Computed values

hexagonal In₃PO₄ (#173); r2SCAN+rVV10; shear modulus: 20 GPa; Young's modulus: 46 GPa
Sc3Zr3CoIn2 (P-62m); PBEsol; magnetic moment: 0.00 μB per atom
cubic Cu₂MnIn (#225); r2SCAN; shear modulus: 37 GPa; Young's modulus: 101 GPa
AcTaO4 (I41/a); r2SCAN; volume: 15.3 Å³ per atom
tetragonal ZnBe₄Te₅ (#82); HSE06; formation energy: -0.51 eV per atom
rhombohedral MgCo₂MnO₆ (#146), temperature: 300; r2SCAN+U; share of the heat-carrying phonons' scattering that is by four-phonon collisions at 300 K by the Boltzmann equation in r2SCAN+U: 1.6 %; free path beyond which half of the heat is carried at 300 K by the Boltzmann equation in r2SCAN+U: 84.5 nm
orthorhombic CaLa₃Rh₄O₁₄ (#51); r2SCAN (remark: the magnetic order is undecided); largest atomic moment: 0.61 μB; magnetisation: 0.00 T; size of the spin polarisation at Fermi level: 20 %; lead of parallel spins over the best other order: 0.0 meV per magnetic atom
CaNb5In4 (P4/mmm), spin-orbit: if heavy; r2SCAN; logarithmic mean energy of the phonons that couple in r2SCAN, with any correction for spin-orbit coupling: 11.8 meV; London penetration depth without defects in r2SCAN, with any correction for spin-orbit coupling: 78 nm; coherence length without defects in r2SCAN, with any correction for spin-orbit coupling: 76 nm; spread of the superconducting gap over the Fermi surface in r2SCAN, with any correction for spin-orbit coupling: 38 %; product of λ and the phonons' mean square energy in r2SCAN, with any correction for spin-orbit coupling: 185 meV²; thermodynamic critical field at 0 K: 43 mT
monoclinic CuC₂H₆SeCl (#14); HSE06+D3; computed band gap: 4.22 eV
trigonal Bi₂Ti₃O₉ (#158); r2SCANh; electronic permittivity: 5.92; lowest optical vibration at Γ: -27 cm⁻¹; highest vibration at Γ, with the longitudinal shift: 859 cm⁻¹
trigonal Cs₂RbH₃ (#164); PBEsol; formation energy: -0.16 eV per atom
tetragonal TiPdPb(111) slab (#120); r2SCAN (remark: perhaps lowered by a distortion); surface energy: 1.12 J/m²
monoclinic SrGd₂ThAs₄ (#13); HSE06; computed band gap: 0.11 eV
GeSi7O16 (P3121); HSE06; computed band gap with spin-orbit coupling: 7.30 eV
TlBi3Te2I6 (R-3m), (0001) surface; r2SCAN+rVV10; surface energy: 0.12 J/m²
KBeAs (P63/mmc); r2SCAN+rVV10; formation energy: -0.54 eV per atom